Simulation summary

## a-MoO3 surface (4.1 OH nm⁻²) representing the native oxide of molybdenum, reaction [C2H3O2]* + HfCl4 → Cl* + [C2H3O2]HfCl3* at a full inhibitor layer of acetic acid (bound by AcOH + OH* → C2H3O2* + H2O; 4.1 per nm²), 1.46 nm² supercell
ωB97M-V//r2SCAN+rVV10 results
remark: not checked against measurements; a surface atom is drawn up, over an unknown barrier; in the adsorbed product the ligand only bridges to the surface; one patch of a glass that a learned potential made; other bonds change too; the reference layer relaxed to a lower form
reaction energy from the separated reactants to the adsorbed products: -1.00 eV

## dissociative electron capture by gaseous RhOBr2 to give RhOBr + Br⁻
PBE0-D3(BJ)//ωB97X-D3(BJ) results
remark: not checked against measurements
thermochemical threshold Eth(0 K): -0.81 eV

## gas-phase dissociative ionization e⁻ + Ta(OEt)4 → Ta(OEt)3⁺ + OEt + 2 e⁻
PBE0-D3(BJ)//ωB97X-D3(BJ) results
remark: not checked against measurements; a structure keeps a stray imaginary mode
thermochemical threshold Eth(0 K): 9.18 eV

## wurtzite aluminum nitride (space group P63mc), Al-site Si (Si_{Al}), charge -1, atom: Si with 3 N at 1.80 to 1.82 Å and 2 Al at 2.45 Å, part of the defect
PBEsol ΔSCF on r2SCAN geometries results
remark: such values missed their lab check; the frozen core may make Si's shifts 10 to 20% too large
Si 2p BE shift referenced to the silicon-on-aluminum defect with charge +1: -2.56 eV

## freestanding (010)-oriented ZrO2 thin film 6 cation layers thick, cut from the ferroelectric orthorhombic Pca2_1 phase, peroxide-type oxygen adsorption on both sides, 1 O per side per 27 Å² cell, polar c-axis
r2SCAN+rVV10 results
remark: not checked against measurements
surface formation energy (mean of both faces, relative to the crystal and free O2 at 0 K): 2.1 J m-2
ΔE vs. bulk m-phase (P21/c) and free O2 at 0 K: 624.4 meV per cation
E(parent bulk) − E(monoclinic P21/c bulk): 34.8 meV per cation
adsorption energy per O atom as peroxide, relative to the bare film and O2 (negative if favorable): 0.035 eV
absolute vacuum-level difference between the two surfaces: 0.00 eV
ionisation energy change ΔIE from the bare film (bulk band-edge reference, two-face average): 0.03 eV

## silicon-I, Sn-C pair (Sn_{Si}–C_{Si}), q = 0, C3v
HSE06 at r2SCAN's lattice results
average C–Si bond length (3 bonds of the defect C, 64-site supercell, single k-point): 1.985 Å

## zinc-blende GaAs (space group F-43m), Ni on Ga's site, charge -1, 2 unpaired electrons, no free-carrier scattering, 1e20 defects/cm³
PBEsol (partly with r2SCAN force constants) + T-matrix and Boltzmann transport results
remark: the same calculation in r2SCAN missed its lab check on dopants that give free carriers; the defect's scattering is probably a little low; leaves out scattering by the defect's spin or reorientation; from a small supercell, whose images affect the defect strongly; sensitive to a small gap between the defect's levels
κL (300 K, defect IFC perturbation only): 17.6 W/m-K

## intermediate complex in the ligand exchange WBr5 + BH3 → WHBr4 + BH2Br in the gas phase, doublet, with both the old and the new bonds
ωB97M-V//ωB97X-D3(BJ) results
remark: not checked against measurements; strong spin-orbit coupling is left out
enthalpy relative to the separated reactants at 298 K: -81.0 kJ/mol

## Al/Sc-terminated L12 Al3Sc(210) with a flat, clean surface, primitive surface cell
r2SCAN results
remark: not checked against measurements
fraction of electrons reflected into a different band: 0.24

## formation of Rh(SiCl3)Cl2 from RhCl3 and SiCl2 via gas-phase insertion
PW6B95-D3(BJ)//ωB97X-D3(BJ) results
remark: the same calculation in ωB97M-V missed its lab check on transition metals' reaction enthalpies; a ground state's spin is unsure
ΔH_rxn at 298 K: -312.7 kJ/mol

## methylated amorphous SiO2 (a model of SiOCH), with 2.8 Si-CH3 and 1.4 OH per nm², reaction [C2H3O2]* + Ru(dmbd)(CO)3 → [C2H3O2]Ru(dmbd)(CO)2* + CO (Ru(dmbd)(CO)3 = tricarbonyl(2,3-dimethylbutadiene)ruthenium) at a full inhibitor layer of acetic acid (bound by AcOH + OH* → C2H3O2* + H2O; 0.7 per nm²), 1.45 nm² cell
HSE06-D3(BJ)//r2SCAN+rVV10 results
remark: not checked against measurements; from a constrained structure, not a true saddle; one patch of a glass that a learned potential made; the slab may have a lower form
apparent barrier (transition state vs. separated reactants): 1.28 eV
activation barrier from the adsorbed state: 1.96 eV

## zirconium dodecaboride (space group Fm-3m), DFT-r2SCAN optimised crystal structure
r2SCAN results
ρλ at constant λ: 13.1 ×10⁻¹⁶ Ω m²